compound & system & theory & remark & arithmetic mean of the unsigned ⁷¹Ga quadrupole couplings C_Q (eQV_zz/h) at 8 such gallium sites [MHz] & absolute ⁷¹Ga C_Q (lowest of 8 sites where that metal is Ga) [MHz] & upper end of the range of unsigned ⁷¹Ga quadrupole couplings C_Q at 8 such gallium sites [MHz] & 1σ dispersion of the absolute quadrupole coupling constant C_Q of gallium-71 over 8 sites occupied by gallium [MHz] \\
\hline
amorphous InGaZnO4 of low density (5.24 g/cm³) & nearest metal to an H on metal at an O vacancy holding two H (charge 0) & LAK on r2SCAN geometries & such values missed their lab check; a learned potential made the glass; some sites include a lasting rearrangement of the glass & 17.7 & 12.4 & 26.5 & 5.1 \\